Simulation summary

We ran TASK on Si3N4/Si(111) interface with a nearby nitrogen vacancy (3.2 Å from interface 1 in a-Si3N4, coordinated by 3 Si) (remark: one site in one model; shallow levels aren't counted) and found that its thermodynamically stable charge state with the Fermi level at the Si valence band maximum is 1 e and its thermodynamically stable charge state for EF at the Si CBM is -1 e.

When a V_O–2H complex near the HfO2/Si(001) interface (6.5 Å into amorphous HfO2 from interface 1, the upper Si(001) face against HfO2) is calculated with hybrid DFT (HSE06) (remark: one site in one model; shallow levels aren't counted), the thermodynamically stable charge state with the Fermi level at the Si valence band maximum is 2 e and the thermodynamically stable charge state for EF at the Si CBM is 0.00 e.

We ran TASK on an O vacancy near the interface of HfO2/SiO2 on Si(001) (model 2) (0.1 Å on the a-SiO2 side of interface 3, the second one between SiO2 and HfO2, at a site bonded to 1 Hf + 1 Si) (remark: one site in one model; shallow levels aren't counted; a nearby site is lower; a lower state of another sort isn't counted; includes a wider rearrangement of the stack) and found that its thermodynamically stable charge state with the Fermi level at the Si valence band maximum is 2 e and its thermodynamically stable charge state for EF at the Si CBM is 0.00 e.

We ran TASK on a near-interface oxygen interstitial in SiO2/Si(001) model 2 (on the amorphous SiO2 side of interface 2 at 5.7 Å, 1 O + 1 Si neighbours in the 0 state and 2 Si in the -2 state) (remark: one site in one model; shallow levels aren't counted) and found that its thermodynamically stable charge state with the Fermi level at the Si valence band maximum is 0.00 e and its thermodynamically stable charge state for EF at the Si CBM is -2 e.